Calculated properties

* HfCr5Ga2 (space group P-4m2): HSE06 density of states within about 0.2 eV of the Fermi level 0.448 states/eV per atom